First-principles data

At the DFT-HSE06 level, CsI6RbSn (F-43m, no. 216) (ε_[111] = +1.5%, uniaxial) shows a calculated band gap of 0.72 eV.
Measurements on GaInP2 (phase not stated) find a band gap of 1.83 eV (p-type layer in tandem cell). According to DFT-PBE, CuAu-ordered GaInP2 (P-4m2, no. 115) has a calculated band gap of 0.76 eV.